First-principles data

compound; symmetry; system; method; ionization potential [eV]
AuRbSeS₂; C2/c, no. 15; (010) slab, 12.4 Å thick film; r²SCAN; 4.65
vanadium mononitride (VN); I4₁md, no. 109; (110) slab, 6.6 Å thick film; GGA-PBEsol; 3.25
TaMg₂N₃; -; (100)-cut slab, ~10 Å slab cut parallel to {11-20} of the hexagonal parent structure, with Cd occupying the outermost Mg sites; TM; 5.05
Hg₃SnSe₄; I4̄2m, no. 121; (100) slab, 12.5 Å thick film; HSE; 5.21